| compound | space group | functional | average nearest-neighbor distance at the 12-coordinate Al site [Å] |
|---|---|---|---|
| Pd2Al | C2/m | r2SCAN | 2.761 |